First-principles data

DFT-r2SCAN gives Mn2Fe3Zn [P4/mmm] a reflectivity for light of wavelength 450 nm of 57 %, a reflectivity for light of wavelength 550 nm of 60 %, a reflectivity for light of wavelength 633 nm of 62 % and a reflectivity for light of wavelength 650 nm of 63 %.
DFT-r2SCAN predicts that Zr6CP2 [C2/m] has a reflectivity for light of wavelength 450 nm of 48 %, a reflectivity for light of wavelength 550 nm of 48 %, a reflectivity for light of wavelength 633 nm of 50 % and a reflectivity for light of wavelength 650 nm of 50 %.
DFT-r2SCAN gives CaLa2Cu [P4/mmm, tetragonal] a reflectivity for light of wavelength 450 nm of 52 %, a reflectivity for light of wavelength 550 nm of 60 %, a reflectivity for light of wavelength 633 nm of 61 % and a reflectivity for light of wavelength 650 nm of 61 %.
DFT-r2SCAN gives Sc3Au9Zn2 [Immm, orthorhombic] a reflectivity for light of wavelength 450 nm of 47 %, a reflectivity for light of wavelength 550 nm of 55 %, a reflectivity for light of wavelength 633 nm of 63 % and a reflectivity for light of wavelength 650 nm of 64 %.